NiSc3Se6 in F222, No. 22; the learned potential PET-OMATPES, at its own relaxed structure and not DFT's; MLIP-relaxed volume: 23.20 Å³ per atom; ML-potential energy of formation for structures optimised with the same potential: -1.465 eV atom⁻¹; ML-potential decomposition energy (negative if stable, all structures relaxed with the same potential): 98 meV atom⁻¹
MoP2O8 in Cm; the learned potential PET-MAD, at its own relaxed structure and not DFT's; MLIP-relaxed volume: 13.95 Å³ per atom; ML-potential energy of formation for structures optimised with the same potential: -2.125 eV atom⁻¹; ML-potential decomposition energy (negative if stable, all structures relaxed with the same potential): 47 meV atom⁻¹
CsFeUO5 in P-3m1, No. 164; the learned potential PET-OMATPES, at its own relaxed structure and not DFT's; MLIP-relaxed volume: 18.25 Å³ per atom; ML-potential energy of formation for structures optimised with the same potential: -2.537 eV atom⁻¹; ML-potential decomposition energy (negative if stable, all structures relaxed with the same potential): 38 meV atom⁻¹
U3Tc2Si5B4 in P4/mmm, No. 123; the learned potential PET-OMATPES, at its own relaxed structure and not DFT's; MLIP-relaxed volume: 13.94 Å³ per atom; ML-potential energy of formation for structures optimised with the same potential: -0.381 eV atom⁻¹; ML-potential decomposition energy (negative if stable, all structures relaxed with the same potential): 175 meV atom⁻¹
NaSi2Te2 in P-3m1; the learned potential PET-MAD, at its own relaxed structure and not DFT's; MLIP-relaxed volume: 27.49 Å³ per atom; ML-potential energy of formation for structures optimised with the same potential: -0.202 eV atom⁻¹; ML-potential decomposition energy (negative if stable, all structures relaxed with the same potential): 247 meV atom⁻¹
NaLiSe2 in P-62m, No. 189; the learned potential PET-MAD, at its own relaxed structure and not DFT's; MLIP-relaxed volume: 23.16 Å³ per atom; ML-potential energy of formation for structures optimised with the same potential: -0.967 eV atom⁻¹; ML-potential decomposition energy (negative if stable, all structures relaxed with the same potential): 83 meV atom⁻¹
ThAuGa in F-43m, No. 216; the learned potential PET-MAD, at its own relaxed structure and not DFT's; MLIP-relaxed volume: 25.11 Å³ per atom; ML-potential energy of formation for structures optimised with the same potential: -0.708 eV atom⁻¹; ML-potential decomposition energy (negative if stable, all structures relaxed with the same potential): 113 meV atom⁻¹
LaNi2SbO6 in C2/m, No. 12; the learned potential PET-OMATPES, at its own relaxed structure and not DFT's; MLIP-relaxed volume: 13.39 Å³ per atom; ML-potential energy of formation for structures optimised with the same potential: -1.971 eV atom⁻¹; ML-potential decomposition energy (negative if stable, all structures relaxed with the same potential): 24 meV atom⁻¹
NaFePt2O6 in P2_1/m, No. 11; the learned potential PET-OMATPES, at its own relaxed structure and not DFT's; MLIP-relaxed volume: 13.34 Å³ per atom; ML-potential energy of formation for structures optimised with the same potential: -0.977 eV atom⁻¹; ML-potential decomposition energy (negative if stable, all structures relaxed with the same potential): 86 meV atom⁻¹
KPdS2 in P21/m; the learned potential PET-MAD, at its own relaxed structure and not DFT's; MLIP-relaxed volume: 26.06 Å³ per atom; ML-potential energy of formation for structures optimised with the same potential: -0.782 eV atom⁻¹; ML-potential decomposition energy (negative if stable, all structures relaxed with the same potential): 56 meV atom⁻¹
SrMn3O6 in R3, No. 146; the learned potential PET-OMATPES, at its own relaxed structure and not DFT's; MLIP-relaxed volume: 12.97 Å³ per atom; ML-potential energy of formation for structures optimised with the same potential: -2.300 eV atom⁻¹; ML-potential decomposition energy (negative if stable, all structures relaxed with the same potential): 75 meV atom⁻¹
U2Re2Os in R-3m, No. 166; the learned potential PET-OMATPES, at its own relaxed structure and not DFT's; MLIP-relaxed volume: 18.28 Å³ per atom; ML-potential energy of formation for structures optimised with the same potential: -0.021 eV atom⁻¹; ML-potential decomposition energy (negative if stable, all structures relaxed with the same potential): 99 meV atom⁻¹
Hf2Re3Co in P6_3/mmc, No. 194; the learned potential PET-OMATPES, at its own relaxed structure and not DFT's; MLIP-relaxed volume: 16.18 Å³ per atom; ML-potential energy of formation for structures optimised with the same potential: -0.396 eV atom⁻¹; ML-potential decomposition energy (negative if stable, all structures relaxed with the same potential): 38 meV atom⁻¹
LiRhPdAs in P4/nmm, No. 129; the learned potential PET-MAD, at its own relaxed structure and not DFT's; MLIP-relaxed volume: 13.55 Å³ per atom; ML-potential energy of formation for structures optimised with the same potential: -0.565 eV atom⁻¹; ML-potential decomposition energy (negative if stable, all structures relaxed with the same potential): 31 meV atom⁻¹
Na2VF4 in Cmmm; the learned potential PET-OMATPES, at its own relaxed structure and not DFT's; MLIP-relaxed volume: 13.71 Å³ per atom; ML-potential energy of formation for structures optimised with the same potential: -2.995 eV atom⁻¹; ML-potential decomposition energy (negative if stable, all structures relaxed with the same potential): 29 meV atom⁻¹
Ta2NSe2 in P-3m1; the learned potential PET-MAD, at its own relaxed structure and not DFT's; MLIP-relaxed volume: 17.92 Å³ per atom; ML-potential energy of formation for structures optimised with the same potential: -1.023 eV atom⁻¹; ML-potential decomposition energy (negative if stable, all structures relaxed with the same potential): 61 meV atom⁻¹